Simulation summary

[r2SCAN+rVV10 on rescaled r2SCAN geometries] ZrSi2 (Cmcm), Ar trapped at a vacancy of Zr, Ar next to 10 Si (remark: not checked against measurements): interstitial Ar–vacancy binding energy without zero-point correction (positive = attractive) = 3.45 eV, energy released when the vacancy captures an interstitial Ar atom (positive if exothermic, with r²SCAN zero-point correction) = 3.44 eV
[PBEsol on rescaled r2SCAN geometries] purple gold (AuAl2) (Fm-3m), bound Ar–vacancy pair, with the vacancy on the Au site,, argon with 8 Al in its first coordination shell (remark: not checked against measurements): interstitial Ar–vacancy binding energy without zero-point correction (positive = attractive) = 1.80 eV, energy released when the vacancy captures an interstitial Ar atom (positive if exothermic, with r²SCAN zero-point correction) = 1.81 eV